crystal & space group & functional & remark & highest phonon wavenumber at q = 0 (without LO–TO splitting) [cm-1] \\
\hline
trigonal Ge$_3$As$_4$ & P31c, No. 159 & MACE-MPA-0 (machine-learned potential) & without LO-TO splitting & 256 \\
monoclinic Hf$_4$Ti$_3$N$_7$ & C2/m, No. 12 & PET-OMAD-S (machine-learned potential) & without LO-TO splitting & 641 \\